{"compound": "H-capped Si(111) (one H per first-layer Si) functionalized with 5.2 F per nm² by displacement of H", "system": "recoil ejection of F from the surface, individual trajectory of fluorine recoiling perpendicularly outward from the very top of the slab, initial kinetic energy 6.702 eV, 1 F–Si bond to the surface, 0 K, 1.15 nm² cell", "method": "r2SCAN molecular dynamics", "change in potential energy ΔU at t = 6.86 fs [eV]": 1.70, "change in potential energy ΔU at t = 15.21 fs [eV]": 3.43, "change in potential energy ΔU at t = 24.21 fs [eV]": 4.51, "change in potential energy ΔU at t = 37.71 fs [eV]": 5.33, "change in potential energy ΔU at t = 54.21 fs [eV]": 5.73, "change in potential energy ΔU at t = 72.21 fs [eV]": 5.83}
{"compound": "tetragonal Ti2Ag", "space_group": "I4/mmm", "system": "relaxed using the r2SCAN functional", "method": "r2SCAN + Boltzmann transport with a constant relaxation time", "remark": "this method missed its lab check on Hall coefficients for a constant mean free path", "weak-field ordinary Hall coefficient at 295 K with the magnetic field along the a axis [×10⁻¹⁰ m³/C]": 2.38, "weak-field ordinary Hall constant at 295 K for a c-axis field (positive if hole-like) [×10⁻¹⁰ m³/C]": 2.41, "ordinary Hall coefficient R0 in the weak-field limit at 295 K, averaged over directions (negative for electron-like carriers) [×10⁻¹⁰ m³/C]": 2.39}
{"compound": "clean amorphous Al2O3 surface", "system": "reaction AlCl3(py)* + 3 H* (on O) → Al vacancy holding 3 H + AlCl3(py)(g) (py = pyridine) at a top Al atom (originally bonded to 3 O), periodic surface cell, 1.11 nm² in area", "method": "HSE06-D3(BJ)//r2SCAN+rVV10", "remark": "not checked against measurements; one patch of a glass that a learned potential made", "etch product desorption energy [eV]": 2.57}
{"compound": "the asymmetric 54.0° grain boundary (-2 -11 8)/(-4 -1 2) (Σ63) in fcc Rh", "method": "RPBE", "remark": "not checked against measurements", "grain boundary energy per unit area [J/m2]": 1.45}
{"compound": "the reaction CHCHCHCHCHO* + O* → CHCHCHCCHO* + OH* on Ir(111)", "method": "RPBE//rev-vdW-DF2", "activation energy relative to the separately adsorbed reactants [eV]": 1.16}
{"compound": "surface V_Al on Ru2Al3(001) (Os2Al3 prototype, Al termination)", "system": "non-reconstructed surface, lowest-γ termination", "method": "r2SCAN + transition-state theory with r2SCAN vibrations", "remark": "this method missed its lab check on pure metals' adatoms; uses lower magnetic states in which it wasn't relaxed", "base-10 logarithm of the defect diffusion coefficient (cm²/s) at 300 °C": -15.3, "log₁₀ δD (surface mass transport, cm³/s, 100 °C, stoichiometric)": -54.9, "log₁₀ δD (surface mass transport, cm³/s, 300 °C, stoichiometric)": -38.9, "log₁₀ δD (surface mass transport, cm³/s, 400 °C, stoichiometric)": -34.4}
{"compound": "Al-doped rutile TiO2 with 1 Al replacing Ti and 1 interstitial H per 8 formula units", "system": "most stable configuration considered, (110) epilayer with -2% biaxial strain, P1 symmetry, undistorted rutile axes ordered so that a ≤ b, one domain, fixed cell, 0 K", "method": "GGA-PBEsol", "remark": "the same calculation in r2SCAN+rVV10 missed its lab check; the cell is polar, so this may be a frozen ferroelectric's response; r2SCAN+rVV10 missed a lab check of how strain shifts anatase's soft mode; undoped rutile TiO2 comes out much too soft", "out-of-plane induced polarization at 1 MV/cm (softer sense) [μC/cm2]": 6.59, "volumetric energy storage density (ESD) at 1 MV/cm across the film thickness in the softer bias polarity [J/cm³]": 3.61}
{"compound": "IrCl(CO)3 on the Al/Ir-terminated (110) surface of IrAl", "method": "optB88-vdW//rev-vdW-DF2", "remark": "the same calculation in rev-vdW-DF2 missed its lab check; some starts fell apart, so it may be short-lived", "energy of adsorption (negative = exothermic) [eV]": -2.91, "formation energy w.r.t. Ir(s) + CH4(g) + H2O(g) + HCl(g) + H2(g) [eV]": 3.01}
{"compound": "isolated neutral Ru–Ru atom pair", "system": "most stable electronic state found", "method": "scalar-relativistic r2SCAN", "excitation energy from the lowest to the next electron configuration found at 0.8 Å [eV]": 0.57, "excitation energy from the lowest to the next electron configuration found at 0.9 Å [eV]": 0.40, "excitation energy from the lowest to the next electron configuration found at 1 Å [eV]": 0.09, "excitation energy from the lowest to the next electron configuration found at 1.1 Å [eV]": 0.14, "excitation energy from the lowest to the next electron configuration found at 1.2 Å [eV]": 0.30, "excitation energy from the lowest to the next electron configuration found at 1.3 Å [eV]": 0.11}
{"compound": "bare, unpassivated (110) RuAl", "system": "Cl atom (bonded to Si; one of 2 alike) of intact adsorbed Si2Cl6, surface concentration Γ = 1.00 nm⁻²", "method": "r2SCAN+rVV10", "remark": "at best metastable, as a reacted form is lower", "bond distance R(Cl–Si) [angstrom]": 2.04, "height relative to the topmost heavy atom of the surface before adsorption [angstrom]": 5.4}
{"compound": "nitrogen-deficient layered hexagonal Al0.75Sc0.25N (no buckling allowed) with Be at a cation fraction of 6.25% compensated by vacancies at 2.08% of the nitrogen positions", "system": "cell and ions relaxed to zero stress, single Al33Sc12Be3N47 SQS cell", "method": "r2SCAN+rVV10", "CN_eff(Al)": 4.5, "average bond length of Al [angstrom]": 1.961, "CN_eff(Sc)": 4.8, "average bond length of Sc [angstrom]": 2.096, "CN_eff(Be)": 3.0, "average bond length of Be [angstrom]": 1.798}
{"compound": "surface reaction Al(CH3CH(CH2)CH3)I2(ads) → AlI2(ads) + CH3CH(CH2)CH3(ads) on the Al termination of Al3Ti(110)", "method": "harmonic transition-state theory on RPBE//rev-vdW-DF2", "log10 kb (s⁻¹ per site, unit coverages) at 300 °C": 8.1, "base-10 logarithm of the reactive sticking coefficient at 300 °C": -2.8}
{"compound": "disordered RuO2 layer on Ru(0001), with 3.8 OH per nm² (a model of ruthenium's native oxide)", "system": "reaction Ru(EtCp)2 → C14H17Ru* + H* (by C-H scission; Ru(EtCp)2 = bis(ethylcyclopentadienyl)ruthenium) at a full inhibitor layer of (dimethylamino)trimethylsilane (bound by SiMe3(NMe2) + H* → SiC3H9* + C2H7N; 2.5 per nm²), 1.57 nm² cell", "method": "rev-vdW-DF2//r2SCAN+rVV10", "remark": "not checked against measurements; a product has no bond to the surface, and might desorb; its electronic state is in doubt; one patch of a glass that a learned potential made", "energy of the adsorbed products relative to the separated reactants [eV]": 1.53}
{"compound": "SiO2 on (001) silicon", "system": "Si atom (bonded to 3 O at 1.64 to 1.66 Å and 1 Si at 2.32 Å; 1.4 Å from the defect's centre; 4.1 Å into the amorphous SiO2 from the interface) at an O vacancy (charge 0; 5.3 Å into the amorphous SiO2 from the interface) in a stack", "method": "r2SCAN ΔSCF on HSE06 geometries", "remark": "atoms' shifts narrowly missed their lab check; one small model of the interface; the frozen core made Si's shifts 12% too large in test molecules; includes this model's interface dipole", "Si 2p BE shift (zero at the mean line inside defect-free Si) [eV]": 3.38}
{"compound": "SiO2(101) (α-cristobalite, 4.9 single silanols/nm²)", "system": "band of the bend of OH bonded to Si (3 modes per cell) at the reacting site before the step O-HfCl3* + N2H4 → O-HfCl2(NHNH2)* + HCl (earlier: HfCl4 binds at O-H and loses Cl as HCl), computational cell 1.6 nm² in area", "method": "rev-vdW-DF2", "remark": "such values missed their lab check in r2SCAN+rVV10", "intensity-weighted centroid of the harmonic frequencies [cm^-1]": 870}
{"compound": "SiF2CH3(a) → SiFCH3(a) + F(a) on the (110) face of CsCl-prototype RuSi terminated by both Ru and Si", "method": "rev-vdW-DF2", "remark": "not checked against measurements", "surface reaction energy ΔE, each adsorbate in its own cell [eV]": 0.55}
{"compound": "CH3CCHC(CH2)O adsorbed on Mo(110)", "method": "optB88-vdW//rev-vdW-DF2", "remark": "the same calculation in rev-vdW-DF2 missed its lab check", "formation energy (gas-phase references: CH4, H2O, H2) [eV]": 2.50}
{"compound": "gas-phase reaction SiHEt3 → SiHEt2 + Et", "method": "ωB97M(2)//PBE0-D3(BJ)", "bond-breaking enthalpy at 298 K [kJ mol⁻¹]": 370.0}
{"compound": "zinc-blende AlP", "space_group": "F-43m", "system": "Y on Al's site", "method": "DD-RSH-CAM", "remark": "not converged with the cell's size; a charge may not be stable", "emission bandwidth at 300 K for electron capture by a center of charge +1 [eV]": 0.38}
{"compound": "the gas-phase dissociative ionization e⁻ + HfI3 → HfI2⁺ + I + 2 e⁻", "method": "PBE0-D3(BJ)//ωB97X-D3(BJ)", "remark": "not checked against measurements; includes a large, rough spin-orbit shift", "thermochemical threshold Eth(0 K) [eV]": 10.90}
{"compound": "an interstitial O2 molecule in amorphous Ga-Zn oxide (Ga:Zn = 5:1)", "system": "at a site beside a void where it rests at charge 0 as a triplet O2 molecule, with O bonded to no metal, and O bonded to no metal", "method": "HSE06 (relaxed in HSE06)", "remark": "a learned potential made the glass; not checked against measurements, and a related check on crystals missed; one site in one model", "(0/-2) charge transition level below the CBM [eV]": 0.97, "(0/-1) charge transition level below the CBM [eV]": 0.99, "(-1/-2) charge transition level below the CBM [eV]": 0.95}
{"compound": "AlN (wurtzite), Li content 12.5% and Si content 25% of cation sites", "system": "cell and ions relaxed to zero stress, single Al30Si12Li6N48 SQS cell", "method": "r²SCAN", "static dielectric constant in the c-plane, strain-clamped": 8.26, "static dielectric constant parallel to c at constant strain, ε∥^S": 9.59}
{"compound": "gas-phase reaction AlH2(OMe) → AlH3 + HCHO", "method": "ωB97M-V//PBE0-D3(BJ)", "remark": "not checked against measurements", "enthalpy change of the reaction at 298 K [kJ mol⁻¹]": 223.3, "Gibbs free energy change of the reaction at 298 K and 1 bar [kJ mol⁻¹]": 184, "Gibbs free energy change of the reaction at 500 K and 1 bar [kJ mol⁻¹]": 157, "Gibbs free energy change of the reaction at 700 K and 1 bar [kJ mol⁻¹]": 131}
{"compound": "wurtzite ZnO", "space_group": "P6_3mc", "system": "pair made of a copper-on-zinc substitution and the zinc vacancy, most favourable atomic arrangement for each defect charge", "method": "r²SCAN", "remark": "not checked against measurements", "(-1/-2) charge transition level above the VBM [eV]": 0.87, "pressure coefficient of the energy separation from the VBM up to the (-1/-2) level [meV/GPa]": 6, "linear pressure coefficient of E_CBM − ε(-1/-2) [meV/GPa]": 4}
{"compound": "Si3N4/GaN (polar faces)", "system": "N atom (bonded to 3 Si at 1.72 to 1.79 Å; 5.7 Å into the amorphous Si3N4 from the interface at the Ga face (0001) of GaN) in a stack", "method": "HSE06 ΔSCF", "remark": "atoms' shifts narrowly missed their lab check; one small model of the interface; includes this model's interface dipole", "N 1s core-level shift with respect to the mean binding energy in the GaN interior [eV]": 0.34}
{"compound": "reaction OH* → H* + O* on N-terminated ε-TaN(10-11)", "method": "rev-vdW-DF2", "remark": "this method missed its lab check", "activation energy (Ea) relative to the adsorbed reactant state [eV]": 0.68}
{"compound": "aqueous conversion of [Bi(C3H4N2)(H2O)7]³⁺ (dodecahedral, singlet, ligand bound by 1 ring N, protonated at ring N) to [Bi(C3H4N2)(H2O)5]³⁺ (pentagonal pyramidal, singlet, ligand bound by 1 ring N, protonated at ring N)", "system": "balanced by liquid water; ligand, in any protonation state: imidazole", "method": "LC-ωPBE-D3(BJ)/SMD//B3LYP-D4 with no outer waters", "remark": "not checked against measurements", "standard free energy change ΔG° at 25 °C [kJ mol⁻¹]": -1.8}
{"compound": "MgO", "space_group": "Fm-3m", "system": "B on Mg's site next to a vacancy of O, in its lowest form at each charge", "method": "DD-r2SCAN", "remark": "the supercell may bias an open shell's anisotropy; not checked against measurements", "lowest principal elastic dipole moment at charge +2 and EF = Ev (positive sign: defect expands the lattice) [eV]": 2.6, "middle eigenvalue of the elastic dipole tensor, charge state +2, EF at the valence band maximum (positive for lattice expansion) [eV]": 4.8, "largest principal elastic dipole component, q = +2, Fermi level referenced to and set at the VBM (positive sign for lattice dilation) [eV]": 10.5}
{"compound": "orthorhombic Si2N2O", "space_group": "Cmc2_1", "system": "iron-on-silicon substitution, charge -1, spin 5/2, about C1 symmetry, nucleus: Fe with 1 O at 1.82 Å and 3 N at 1.89 to 1.91 Å, part of the defect and with the most spin", "method": "PBEsol on HSE06 geometries", "N↑ − N↓ in the atom's Voronoi cell [electrons]": 3.868}
{"compound": "I adsorbed on clean Cu(110), coverage 2.8 nm⁻²", "system": "removal of one surface atom as Cu(g), periodic surface cell, 0.72 nm² in area", "method": "rev-vdW-DF2//r2SCAN+rVV10", "remark": "not checked against measurements; an upper bound", "minimum removal energy over the sites sampled, any ligands coming from the surface [eV]": 3.82}
{"compound": "Ni(PF3)3 on the Ni/Si-terminated (111) surface of NiSi", "method": "rev-vdW-DF2", "nearest surface Si distance from adsorbate Ni [angstrom]": 2.39, "shortest Ni_ads–Ni_surf distance [angstrom]": 2.65, "maximum Ni–P bond distance in the adsorbate [angstrom]": 2.12, "maximum F–P bond distance in the adsorbate [angstrom]": 1.59}
{"compound": "freestanding (100)-oriented rutile SnO2 (P42/mnm) film 6 cation layers thick", "system": "2 by 1 cell, each surface having taken up 1 NH3 for every 30 Å²", "method": "r2SCAN+rVV10", "remark": "not checked against measurements", "average bond length in cation layer 1 from the surface (averaged over both surfaces) [angstrom]": 2.070, "average bond length in cation layer 2 from the surface (averaged over both surfaces) [angstrom]": 2.060, "average bond length in cation layer 3 from the surface (averaged over both surfaces) [angstrom]": 2.060}